Calculated properties

α-quartz SiO2 (space group P3221), Zr on Si's site next to interstitial H, charge 0, spin 1/2, about C1 symmetry, nucleus: O with 1 H at 0.98 Å, 1 Si at 1.67 Å and 1 Zr at 2.19 Å, 2.19 Å from the atom with the most spin by r2SCAN on HSE06 geometries (remark: this charge is never the stable one; in a test radical the isotropic part was over 25% off the all-electron value) => a_iso(¹⁷O) -97.4 MHz, anisotropic ¹⁷O hyperfine coupling constant b (A∥ = a + 2b) -2.05 MHz